Simulation summary

We ran transition-state theory on ωB97M-V//r2SCAN+rVV10 on the reaction Si(nPr)(OMe)3 → Si(nPr)(OMe)2* + OMe* (Si(nPr)(OMe)3 = trimethoxy(propyl)silane) on hydroxylated monoclinic ZrO2(-111) facet bearing 4.5 bridging OH groups per square nanometer (1.33 nm² supercell, gas pressure 10 Pa) (remark: r2SCAN+rVV10 missed its lab check on sticking probabilities; includes a rearrangement of the surface; with estimated vibrations) and found that its base-10 logarithm of the unimolecular rate constant from the adsorbed state in s⁻¹ at 250 °C is 7.1. We ran PBE0-D3(BJ)//ωB97X-D3(BJ) on dissociative electron attachment to gas-phase Ir(CO)(NH3) producing Ir(CO)⁻ and NH3 (remark: not checked against measurements; includes a large, rough spin-orbit shift) and found that its thermodynamic energy threshold E_thr at 0 K is 0.61 eV.